Simulation summary

- I4/mcm Mo5Ge3(101) on P4/ncc Sr3SiO5(110): r2SCAN+rVV10 (remark: this method failed a lab check: work of separation) work of separation 1.36 J/m²
- 1T-Nb2CS2 bilayer: r2SCAN+rVV10 normal stiffness 80.3 GPa/nm, shear stiffness 20.3 GPa/nm, gap between the layers' outermost nuclei 3.03 Å
- PbTe(100) deposited on BaHfN2(001): r2SCAN+rVV10 with HSE06 band edges valence offset (film less substrate) -0.407 eV, conduction offset (film less substrate) -2.16 eV
- BaAg5(0001)/SrGeTeO6(0001) stack: r2SCAN+rVV10 shortest distance across 2.58 Å
- P63/mmc Hf(0001) on P213 RhSi(100), fit 4: r2SCAN+rVV10 work of separation 3.98 J/m², shortest distance across 2.49 Å, contact potential -0.0818 eV
- InF3(10-14) deposited on Y2O3(110): r2SCAN+rVV10 with HSE06 band edges valence offset (film less substrate) -2.67 eV, conduction offset (film less substrate) -1.91 eV
- GdTaO4(001)/Cu3VSe4(110) stack: r2SCAN+rVV10 work of separation 0.814 J/m², shortest distance across 1.87 Å, interface dipole 0.120 eV
- I4/mcm Mo2B(101) on P63/mmc Ru(10-10), fit 3: r2SCAN+rVV10 work of separation 5.92 J/m², shortest distance across 2.10 Å, contact potential -0.524 eV
- RuGa2(010) with a HfN(100) overlayer: r2SCAN+rVV10 with HSE06 band edges (remark: this method failed a lab check: a barrier's change between two metals on one substrate) electron barrier 0.801 eV, hole barrier -0.212 eV
- P21/m TaSe3(10-1) on I-42d MgGeAs2(100): r2SCAN+rVV10 shortest distance across 2.49 Å, interface dipole 0.719 eV
- ZnInAsTe [R3m]: DFT-r2SCAN shear modulus 26 GPa, Young's modulus 68 GPa
- Mn4FeGe3 [P-31m]: DFT-r2SCAN bulk modulus 108 GPa
- Fm-3m RbF(100) on F-43m GaAs(100): r2SCAN+rVV10 work of separation 0.538 J/m², shortest distance across 2.04 Å, interface dipole -2.66 eV
- CaS(100)/BaHfN2(001) stack, fit 2: r2SCAN+rVV10 work of separation 0.389 J/m², shortest distance across 3.13 Å, interface dipole 0.396 eV
- Bi2GeO5(110)/CuGaSe2(110) stack: r2SCAN+rVV10 work of separation 0.903 J/m², shortest distance across 1.90 Å, interface dipole -2.01 eV
- LaMg3(110)/AgInTe2(110) stack: r2SCAN+rVV10 (remark: this method failed a lab check: work of separation) work of separation 1.44 J/m²